Ti₂Bi (I4/mmm, tetragonal); r²SCAN; mean imaginary dielectric constant ε₂ due to interband transitions at wavelengths of 800 to 2500 nm 29
BaCaAg₂Sb₂ (P3̄m1, trigonal); r2SCAN+rVV10; 5p orbital population per Sb atom (occupied states) 4.6; occupied Sb 5p band center relative to the valence band maximum -2.71 eV
K₃Na₂TlF₆ (C2/m, monoclinic); r²SCAN; energy separation between the two highest valence bands 2.01 eV
SrAg₃O₄ (Pm3̄n, cubic); r²SCAN; ΔHf -1.0 eV atom⁻¹
CeAg3Br8 (R-3m); r2SCAN+rVV10; shortest Ag–Br distance 2.69 angstrom; shortest Ce–Br distance 2.80 angstrom
Li4MnCr3O8 (C2/m); r2SCAN+U; main component Vzz of the EFG tensor at Mn -5.22 ×10²¹ V/m²; asymmetry parameter of the electric field gradient at Mn 0.20; size of the Mn NMR quadrupolar coupling CQ 41.6 MHz; highest-frequency Mn NQR line 12.4 MHz
CaRuPd₂Ga₄ (R3̄m, rhombohedral); r²SCAN; mean atoms-in-molecules (AIM) charge on Ca 1.39 e; mean atoms-in-molecules (AIM) charge on Ru -0.62 e; mean atoms-in-molecules (AIM) charge on Pd -0.79 e; mean atoms-in-molecules (AIM) charge on Ga 0.20 e
AgInGa₂ (C2/m, monoclinic); r²SCAN; main component Vzz of the EFG tensor at Ag -5.53 ×10²¹ V/m²; asymmetry parameter of the electric field gradient at Ag 0.15; main component Vzz of the EFG tensor at In -8.92 ×10²¹ V/m²; asymmetry parameter of the electric field gradient at In 0.51; size of the In NMR quadrupolar coupling CQ 167 MHz; highest-frequency In NQR line 27.2 MHz
Co2Ga5 (P63/mmc); r²SCAN; ε″ (interband, 0.5 eV) 37; ε″ (interband, 0.75 eV) 51; ε″ (interband, 1 eV) 34; ε″ (interband, 1.25 eV) 27; ε″ (interband, 1.5 eV) 23; ε″ (interband, 2 eV) 21
La₈Si₅Bi (I4̄, tetragonal); r²SCAN; N(EF) with SOC 0.62 per eV per atom
C8H4O4Zn (P21/c); r2SCAN+rVV10; 3d orbital population per Zn atom (occupied states) 9.9; occupied Zn 3d band center relative to the valence band maximum -4.10 eV; 1s orbital population per H atom (occupied states) 0.7; occupied H 1s band center relative to the valence band maximum -5.10 eV; 2p orbital population per C atom (occupied states) 2.6; occupied C 2p band center relative to the valence band maximum -4.42 eV
Mg₃Cr₂O₈ (C222₁, orthorhombic); r2SCAN+U; average Bader volume per Mg atom 4.6 Å³; average Bader volume per Cr atom 7.5 Å³; average Bader volume per O atom 14.1 Å³